First-principles data

Compound  Symmetry  Method  Result
LaRuSn2  Cmcm, #63  r2SCAN  5s orbital population per Sn atom (occupied states) 1.3; DOS-weighted average of E − E_F over occupied Sn 5s states -7.70 eV; 5p orbital population per Sn atom (occupied states) 2.6; DOS-weighted average of E − E_F over occupied Sn 5p states -2.73 eV
FeInF6  P-31c, #163  r2SCAN+U  3d orbital population per Fe atom (occupied states) 5.5; barycentre of the filled part of the Fe 3d band referenced to the valence band edge E_v -4.83 eV; 5s orbital population per In atom (occupied states) 0.4; barycentre of the filled part of the In 5s band referenced to the valence band edge E_v -4.65 eV; 5p orbital population per In atom (occupied states) 0.5; barycentre of the filled part of the In 5p band referenced to the valence band edge E_v -2.89 eV
Pt5Ga2  Pnma, #62  r2SCAN  5d orbital population per Pt atom (occupied states) 9.0; DOS-weighted average of E − E_F over occupied Pt 5d states -3.38 eV; 4s orbital population per Ga atom (occupied states) 1.2; DOS-weighted average of E − E_F over occupied Ga 4s states -7.63 eV; 4p orbital population per Ga atom (occupied states) 2.2; DOS-weighted average of E − E_F over occupied Ga 4p states -4.91 eV
SrHf(AsO4)2  C2/m, #12  r2SCAN  2p orbital population per O atom (occupied states) 5.0; barycentre of the filled part of the O 2p band referenced to the valence band edge E_v -2.25 eV
KYbPS4  Pnma, #62  r2SCAN+rVV10  3p orbital population per S atom (occupied states) 4.6; barycentre of the filled part of the S 3p band referenced to the valence band edge E_v -4.72 eV
ZrCl3  P63/mcm  r2SCAN+rVV10  4d orbital population per Zr atom (occupied states) 2.4; DOS-weighted average of E − E_F over occupied Zr 4d states -4.80 eV; 3p orbital population per Cl atom (occupied states) 5.3; DOS-weighted average of E − E_F over occupied Cl 3p states -5.72 eV
ZrTi2Ni3PdAs4  Pm, #6  r2SCAN  4d orbital population per Pd atom (occupied states) 9.1; DOS-weighted average of E − E_F over occupied Pd 4d states -4.15 eV; 4s orbital population per As atom (occupied states) 1.6; DOS-weighted average of E − E_F over occupied As 4s states -12.25 eV; 4p orbital population per As atom (occupied states) 3.8; DOS-weighted average of E − E_F over occupied As 4p states -4.41 eV
Sr2Pt4AuGe3  P-4m2, #115  r2SCAN  4p orbital population per Ge atom (occupied states) 3.0; DOS-weighted average of E − E_F over occupied Ge 4p states -3.78 eV